Calculated properties

Compound; Case; Theory; Remark; Position of the 0/-1 charge transition level relative to the valence-band maximum of 4H-SiC [eV]
a C dangling bond (backed by three Si) near the interface of SiO2 on the polar faces of 4H-SiC; 0.9 Å into the 4H-SiC from interface 2, the C face, (000-1), of 4H-SiC against SiO2; HISS; "one site in one model; the same calculation in HSE06 failed its lab check"; 2.27